When the (001) surface of Sc6Ru5Ag in Immm (13.5 Å film) is calculated with r²SCAN, the N(E) within ~0.2 eV of E_F is 0.644 states/eV per atom. When Au3InMg4(10-10) in #166 (thickness t = 5.4 Å) is calculated with r²SCAN (remark: doubtful: the cells may differ in a second way, such as a distortion that only some of them made, so their differences needn't come from the stated change), the N(E) within ~0.2 eV of E_F is 0.384 states/eV per atom. When the (110) surface of AuAgIn in I4mm (7.6 Å film) is calculated with r²SCAN, the N(E) within ~0.2 eV of E_F is 0.361 states/eV per atom. We ran PBEsol on Al3Co2Nb(110) in #123 (thickness t = 4.0 Å) and found that its N(E) within ~0.2 eV of E_F is 0.796 states/eV per atom. When Nb4PdTa5(110) in #123 (thickness t = 9.3 Å) is calculated with r2SCAN+SOC, the N(E) within ~0.2 eV of E_F is 1.046 states/eV per atom. We ran PBEsol on Se3Ta2(010) in #11 (thickness t = 6.7 Å) and found that its N(E) within ~0.2 eV of E_F is 0.460 states/eV per atom. We ran r²SCAN on HfTi2Ge2 in P4/mbm and found that its N(E) within ~0.2 eV of E_F is 0.708 states/eV per atom. We ran r²SCAN on BaMnP(100) in #129 (thickness t = 5.7 Å) and found that its N(E) within ~0.2 eV of E_F is 0.479 states/eV per atom, its electron spin polarization in an energy window around E_F is -26.29 % and its largest on-site spin moment is 3.098 μB. When NiRu2Sc3Sn3(10-10) in #189 (thickness t = 12.8 Å) is calculated with r²SCAN, the N(E) within ~0.2 eV of E_F is 0.793 states/eV per atom. When Ti6GaC in R-3 is calculated with LDA, the N(E) within ~0.2 eV of E_F is 1.053 states/eV per atom. We ran r2SCAN+rVV10 on AgAl4Cu(11-20) in #156 (thickness t = 5.7 Å) (remark: doubtful: the cells may differ in a second way, such as a distortion that only some of them made, so their differences needn't come from the stated change) and found that its N(E) within ~0.2 eV of E_F is 0.323 states/eV per atom. When the (100) surface of W3Mo in I4/mmm (8.9 Å film) is calculated with r²SCAN, the N(E) within ~0.2 eV of E_F is 0.702 states/eV per atom.